DFT results

Crystal & Case & Method & Remark & Initial-state Zn 1s binding energy relative to the average for zinc in the defect-free film [eV] & Change in the atom's initial-state Zn 1s binding energy on introducing the defect [eV] \\
\hline
amorphous InGaZnO$_{4}$ & Zn atom (neighbours O at 1.98, 1.99, 1.99 and 2.05 Å; nearest metal Zn at 3.00 Å; 2.2 Å from the defect) at an O vacancy (charge +2; the missing O was bonded to 1 In, 1 Ga and 2 Zn; nearest metals Ga at 2.0 Å, Zn at 2.1 Å, Zn at 2.2 Å, In at 2.4 Å and Ga at 3.5 Å) & r²SCAN & not checked against measurements; a learned potential made the glass; without the cell's charged background, about 0.2 eV higher per unit of positive charge; with the core hole its sign may differ & 0.86 & 0.72 \\
amorphous oxide with a metal composition of In:Ga:Zn = 5:1:3 & Zn atom (bonded to 4 O; 3.49 Å from the defect) at an O vacancy holding one H (charge -1; as H on metal; the missing O was bonded to 2 In, 1 Ga and 1 Zn; nearest metals In at 1.8 Å, In at 1.9 Å, In at 2.7 Å, In at 3.3 Å and Ga at 3.6 Å) & r²SCAN & not checked against measurements; a learned potential made the glass; it may ionize in a larger cell; metals trap two of the electrons, and in HSE06 such forms are almost never as stable as charge +1; without the cell's charged background, about 0.2 eV higher per unit of positive charge; with the core hole its sign may differ & 0.17 & -0.01 \\
amorphous In-Zn oxide (In:Zn = 1:1) & Zn atom (bonded to 3 O; to 4 O without the defect; 2.52 Å from the defect) at interstitial H (charge -1; as a hydroxyl; nearest metals Zn at 2.5 Å, Zn at 2.5 Å, Zn at 2.6 Å, In at 2.6 Å and In at 2.6 Å) & r²SCAN & not checked against measurements; a learned potential made the glass; metals trap two of the electrons, and in HSE06 such forms are almost never as stable as charge +1; without the cell's charged background, about 0.2 eV higher per unit of positive charge; with the core hole its sign may differ & 0.99 & 0.72 \\
amorphous oxide with a metal composition of In:Ga:Zn = 1:1:2 & Zn atom (bonded to 3 O; to 4 O without the defect; 2.53 Å from the defect) at an O vacancy (charge +2; the missing O was bonded to 1 In and 3 Zn; nearest metals In at 2.1 Å, Zn at 2.3 Å, Zn at 2.5 Å, Zn at 2.8 Å and Ga at 3.4 Å) & r²SCAN & not checked against measurements; a learned potential made the glass; without the cell's charged background, about 0.2 eV higher per unit of positive charge; with the core hole its sign may differ & 0.68 & 0.58 \\